Task: estimate the r2SCAN+rVV10 result for a surface O atom (bonded to 2 Hf; 3.5 Å below the adsorbate-free surface's top heavy atom) beside reacted InMe3 (split into C2H6In (on F) and CH3 (on Hf)) on fluorinated monoclinic HfO2(-111), with 18.3 F per nm² (coverage 0.76 per nm²) (remark: the surface is metastable, as it has a lower form; other products may be lower).
Answer: minimum O–Hf bond length 1.90 Å and length of the longest oxygen–hafnium bond 1.97 Å